[r2SCAN meta-GGA] NiAl2S4 (Imma, no. 74): volume = 17.5 Å³/atom
[r²SCAN+U] CuMn(PO4)2 (P1): net magnetization = 0.00 μ_B/atom
[HSE06 hybrid DFT] RaCe2VO5 (Immm): computed minimum direct energy gap = 1.29 eV
[r2SCAN meta-GGA] BaSrCu2S2F2 (P4mm, no. 99): effective mass of electrons = 0.53 mₑ
[r2SCAN meta-GGA] La6RuRh2Ir (R3, no. 146): real dielectric function ε_1(633 nm) = 3.2, ε_2 at 633 nm = 19
[r2SCAN meta-GGA] TaNb2Au (P4mm): mean atoms-in-molecules (AIM) basin volume for Ta = 16.6 Å3, mean atoms-in-molecules (AIM) basin volume for Nb = 16.2 Å3, mean atoms-in-molecules (AIM) basin volume for Au = 22.0 Å3
[r2SCAN meta-GGA] CsLaO2 (P6_3/mmc, no. 194): cesium 5p occupation number per atom = 5.9, cesium 5p band centre (filled states only, valence band top at zero) = -7.89 eV, lanthanum 5d occupation number per atom = 1.2, lanthanum 5d band centre (filled states only, valence band top at zero) = -1.32 eV, lanthanum 4f occupation number per atom = 0.2, lanthanum 4f band centre (filled states only, valence band top at zero) = -0.51 eV
[r2SCAN meta-GGA] LaMgAuGe2 (I-4m2): C11 = 148 GPa, C12 = 42.3 GPa, C13 = 61.4 GPa, C33 = 110 GPa, C44 = 23.6 GPa, C66 = 35.9 GPa